{"compound": "amorphous SiO2 (4.1 F nm⁻²)", "system": "ligand transfer F* + GeCl4 → Cl* + GeFCl3, which hands Cl to a top Si atom (originally bonded to 3 O and 1 F), 1.45 nm² cell", "method": "r2SCAN+rVV10", "remark": "one patch of a glass that a learned potential made; the surface is metastable, as it has a lower form", "ZPVE correction to the activation barrier from the adsorbed state [eV]": -0.02, "difference in zero-point vibrational energy between the transition state and the separated reactants [eV]": 0.00, "zero-point energy correction to the pre-reaction adsorption energy [eV]": 0.02, "ΔE_ZPE for the reaction, from isolated reactants to isolated products [eV]": -0.01}
{"compound": "Ge(100)-(2×1), with one I on each dimer atom", "system": "etch step (*Ge)2(*GeI)GeI + HI(g) → (*Ge)2GeI2 + *GeHI (HI breaking the Ge-Ge dimer bond), 1.28 nm² cell", "method": "r2SCAN+rVV10", "change in zero-point energy from the adsorbed reactant to the transition state [eV]": -0.08, "transition-state ZPVE relative to that of the separated reactants [eV]": -0.07, "ZPE correction to E_ads (before reaction) [eV]": 0.02, "vibrational zero-point correction to the product energy with respect to the infinitely separated reactants [eV]": 0.06}